{"compound": "Nb3Au", "space_group": "Pm-3n", "system": "Li substituting for Nb, 1 in 24", "method": "HSE06", "electronic DOS in a window of about ±0.4 eV centered on the Fermi energy [states/eV per atom]": 0.865}
{"compound": "3R-TaS2", "method": "r2SCAN+D3(BJ)", "electronic DOS in a window of about ±0.4 eV centered on the Fermi energy [states/eV per atom]": 0.618}
{"compound": "Zr3Fe2Rh", "space_group": "P4/mmm", "system": "neutral Zr vacancy (next to 8 Fe and 6 Zr), 24-atom cell", "method": "PBEsol", "electronic DOS in a window of about ±0.4 eV centered on the Fermi energy [states/eV per atom]": 0.688, "DOS spin polarization near EF [%]": 1.26, "cell spin magnetic moment [Bohr magnetons]": 0.101, "highest spin magnetic moment among all atomic sites [Bohr magnetons]": 0.028}
{"compound": "La4CSe3", "space_group": "P2/c, monoclinic", "system": "neutral antisite selenium on the carbon sublattice, 32 atoms per supercell", "method": "r²SCAN", "electronic DOS in a window of about ±0.4 eV centered on the Fermi energy [states/eV per atom]": 0.416}
{"compound": "Au4Li2Pd", "space_group": "Immm, orthorhombic", "method": "v2-sregTM", "electronic DOS in a window of about ±0.4 eV centered on the Fermi energy [states/eV per atom]": 0.305}
{"compound": "Co3IrAlGa3", "space_group": "Pmmm", "method": "r²SCAN", "remark": "doubtful: the cells may be in different spin or electronic states, so their differences needn't come from the stated change", "electronic DOS in a window of about ±0.4 eV centered on the Fermi energy [states/eV per atom]": 0.481, "Voigt–Reuss–Hill shear modulus [GPa]": 94.85, "isotropic Young's modulus in the Voigt–Reuss–Hill (VRH) scheme [GPa]": 247.7, "mixing energy relative to Co3IrAl4 and Co3IrGa4 in the Pmmm structure [meV atom⁻¹]": 28.34}
{"compound": "TaIrRh", "space_group": "P63/mmc, hexagonal", "method": "rev-vdW-DF2", "electronic DOS in a window of about ±0.4 eV centered on the Fermi energy [states/eV per atom]": 0.652}
{"compound": "CuCo2Sn2", "space_group": "P2/c, monoclinic", "system": "platinum-for-cobalt substitution (11-fold site), substitution level 1/12", "method": "r²SCAN", "electronic DOS in a window of about ±0.4 eV centered on the Fermi energy [states/eV per atom]": 0.500, "DOS spin polarization near EF [%]": -12.19, "cell spin magnetic moment [Bohr magnetons]": 6.249, "highest spin magnetic moment among all atomic sites [Bohr magnetons]": 1.010}
{"compound": "AgCuAl6", "space_group": "Fm-3m, cubic", "system": "cobalt-for-copper substitution, substitution level 1/4", "method": "PBEsol", "electronic DOS in a window of about ±0.4 eV centered on the Fermi energy [states/eV per atom]": 0.406}
{"compound": "Mg3IrZn8", "space_group": "Cm, monoclinic", "system": "neutral zinc vacancy (site 2 of 4), 36 atoms per supercell", "method": "r²SCAN", "electronic DOS in a window of about ±0.4 eV centered on the Fermi energy [states/eV per atom]": 0.200}
{"compound": "Rh3AuZn4", "space_group": "Pmmm, orthorhombic", "method": "r2SCAN+rVV10", "electronic DOS in a window of about ±0.4 eV centered on the Fermi energy [states/eV per atom]": 0.315}
{"compound": "La2Pd4AgSi3", "space_group": "P-4m2", "system": "Sb substituting for Si (4-fold site), 1 in 12", "method": "BEEF-vdW", "electronic DOS in a window of about ±0.4 eV centered on the Fermi energy [states/eV per atom]": 0.586}